Calculated properties

| compound | case | theory | remark | result |
|---|---|---|---|---|
| bare In2O3(111) (bixbyite, Ia-3) | band of the symmetric Mo-O stretch of O bonded to In and Mo (one mode per cell) at the reacting site after the step MoO2Cl2 → MoO2Cl* + Cl*, in-plane cell area of 1.8 nm² | rev-vdW-DF2 | other bonds also changed, which the equation doesn't show; the product may have lower forms | average bond length for the stretching mode 1.748 Å |
| beta-Ga2O3 | complex of a Si dopant on a Ga site and an O self-interstitial, charge -1, at a 4-fold site of Ga, C1 symmetry, atom: the defect's Si, with 5 O as neighbours | r2SCAN | the structure may be metastable in r2SCAN | highest single-atom vibrational wavenumber with all other atoms frozen 601 1/cm; middle principal Einstein frequency of the atom with the rest of the lattice held fixed 575 1/cm; Einstein wavenumber along the softest principal axis (all other atoms fixed) 529 1/cm |
| clean AlN(10-10) surface | neutral Y atom on Al's site, A = 1.23 nm² per surface cell | r²SCAN+rVV10 | - | QTAIM charge of the Y atom in the top atomic layer 2.00 e; net Bader charge on the Y atom in the second atomic layer 1.97 e; q(Y), Bader, 4th atomic layer 1.97 e; sixth-layer Y Bader charge 1.96 e |
| w-ZnO:Ca with Ca at 8.33% of cation sites | film orientation (0001), -2% biaxial strain, single quasi-random Zn44Ca4O48 supercell, lowest unconstrained path located for switching 48 formula units | LDA | not checked against measurements | ΔEsw (switching barrier) 64.2 meV per formula unit |
| elementary step *SiClI2 → *SiClI + *I over Sc/Si-terminated ScSi(010) (lattice parameters ordered c < a < b) | - | harmonic transition-state theory on rev-vdW-DF2 | this method missed its lab check on barriers; further bonds break past the saddle | lg(k_fwd/s⁻¹) at 200 °C 12.0; lg(k_fwd/s⁻¹) at 300 °C 12.0; lg(k_fwd/s⁻¹) at 400 °C 12.1; base-10 logarithm of the per-site reverse rate constant in s⁻¹ at 300 °C and unit coverages 3.3 |
| SiH2I2 on Ru/Si-terminated RuSi(110) (CsCl type) with 14.4 Si/nm² precoverage | in-plane cell area 0.97 nm² | RPBE//rev-vdW-DF2 | the same calculation in rev-vdW-DF2 missed its lab check on clean surfaces; it may split as it lands; it binds differently on the clean surface | coverage-induced change in adsorption energy from the clean surface (positive if weaker) 1.02 eV |
| hydroxylated α-Al2O3(0001), with 15.3 bridging OH per nm² | reaction O-H* + In(acac)3 → O-In(acac)2* + Hacac (first ligand exchange), in-plane supercell area of 1.37 nm² | r²SCAN+rVV10 | crowded by its periodic images; so low a frequency is only rough | transition-state ν_imag (lower bound) 99 1/cm |
| gas-phase reaction of the acetylacetonate complex Ir(acac)(CO)2 with PH3 to form Ir(PH2)(CO)2 and enol acetylacetone | Hacac: acetylacetone (enol), acac: acetylacetonate | transition-state theory with Eckart tunneling on ωB97M-V//ωB97X-D3(BJ) | this method missed its lab check on rates; in ωB97M-V at 300 °C it's limited by the products' separation, so only an upper bound | log10(k∞/cm³ molecule⁻¹ s⁻¹) at 100 °C -27.7; log10(k∞/cm³ molecule⁻¹ s⁻¹) at 200 °C -23.2; log10(k∞/cm³ molecule⁻¹ s⁻¹) at 300 °C -20.4; log10(k∞/cm³ molecule⁻¹ s⁻¹) at 400 °C -18.5 |